Simulation summary

According to PBE0-D3(BJ)//ωB97X-D3(BJ), gaseous Co(SiHCl2)Cl (remark: a ground state's spin is unsure) has an energy of the doublet relative to the quartet of 28.1 kJ/mol.